Task: estimate the ωB97X-D3(BJ) result for the reactant complex of the gas-phase protolysis ScBr3 + (CH3)3CNH2 → Sc((CH3)3CNH)Br2 + HBr (singlet).
Answer: distance between the Sc and Br atoms whose bond is broken in the reaction 2.45 Å, Sc-Br MBO (bond broken on reaction) 1.04, distance between the H and N atoms whose bond is broken in the reaction 1.02 Å, H-N MBO (bond broken on reaction) 0.95, Sc-N bond distance (bond that forms during the reaction) 2.24 Å and MBO of the Sc–N bond that forms in the reaction 0.46